Calculated properties

r²SCAN+rVV10 gives Janus monolayer Pb2STe of SnS type with Pb–S in the top sublayer and Pb–Te in the bottom sublayer (relaxed from a polar start) (remark: not checked against measurements; another form is lower than the polar one) a lattice constant along the armchair direction of 4.596 angstrom, an a_zigzag of 4.402 angstrom, a distance between the top and bottom atomic planes of 2.97 angstrom, a polar metal displacement (armchair direction) of 0.282 angstrom, a 2D electric polarization in the plane of the sheet of 181 pC/m and an electric potential of the vacuum above relative to the vacuum below of 0.235 V.
r²SCAN+rVV10 predicts that 1L SnGeSSe (SnS-type, top Ge/Se, bottom Sn/S) (relaxed from a polar start) (remark: not checked against measurements) has a lattice constant along the armchair direction of 4.495 angstrom, an a_zigzag of 3.870 angstrom, a distance between the top and bottom atomic planes of 2.75 angstrom, a polar metal displacement (armchair direction) of 0.508 angstrom, a 2D electric polarization in the plane of the sheet of 422 pC/m and an electric potential of the vacuum above relative to the vacuum below of -0.420 V.